First-principles data

According to HISS, an N dangling bond (backed by two Si and one Ga) with Se in place of the N near the interface of Si3N4 on the polar faces of Al0.25Ga0.75N (1.4 Å into the amorphous Si3N4 from interface 1, the metal face, (0001), of Al0.25Ga0.75N against Si3N4) (remark: one site in one model; a metastable level in HSE06; the carrier is trapped on other atoms nearby; the same calculation in HSE06 missed its lab check) has a +1/0 trap level above the Al₀.₂₅Ga₀.₇₅N valence band edge of 1.01 eV.
At the collision-limit rate theory on r2SCAN-D4//ωB97X-D3(BJ) level, the gas-phase ligand exchange Ti(N(CH3)2)2Cl2 + BH3 → TiH(N(CH3)2)2Cl + BH2Cl (remark: not checked against measurements; no saddle was found, and the real rate may be far lower) shows a log10 of an upper limit on the rate constant (cm³ molecule⁻¹ s⁻¹) at 100 °C in the high-pressure limit of -22.4, a log10 of an upper limit on the rate constant (cm³ molecule⁻¹ s⁻¹) at 200 °C in the high-pressure limit of -19.4, a log10 of an upper limit on the rate constant (cm³ molecule⁻¹ s⁻¹) at 300 °C in the high-pressure limit of -17.4 and a log10 of an upper limit on the rate constant (cm³ molecule⁻¹ s⁻¹) at 400 °C in the high-pressure limit of -16.1.
At the DD-r2SCAN level, a Pb-for-Mg substitution (Pb_{Mg}) in rock-salt MgO (spin state with total moment 1 μB for defect charge +1 and 0 μB for defect charge 0) shows an E(+/0) - E_VBM of 4.21 eV and an E_CBM - E(+/0) of 4.41 eV.
At the LC-ωPBE-D3(BJ)/SMD//B3LYP-D4 level, HF/H₃PO₄ cleavage of the Si-O bond in Si(OH)₃-OH in water (associative mechanism, 3 additional explicit waters, preformed etchant complex at 1 mol/L) (remark: this method missed its lab check) shows a relative Gibbs energy of the adduct INT2 (25 °C, separated reactants as zero) of 17.9 kJ/mol and a Gibbs free energy change for forming the third intermediate (adduct) from the isolated reactants at 25 °C of 22.9 kJ/mol.